DFT results

1. amorphous InGaZnO4, In atom (neighbours O at 2.12, 2.19, 2.19, 2.21 and 2.28 Å; H at 1.79 Å; nearest metal Ga at 2.96 Å; 1.79 Å from the defect) at interstitial H (charge -1; as H on metal; nearest metals In at 1.8 Å, In at 1.8 Å, Ga at 2.7 Å, Ga at 3.1 Å and In at 3.2 Å): DFT-r2SCAN (remark: such values missed their lab check, which had only other elements; a learned potential made the glass; usually not the lowest form at this charge) C_Q (e²qQ/h) of ¹¹⁵In -199 MHz, ηQ 0.65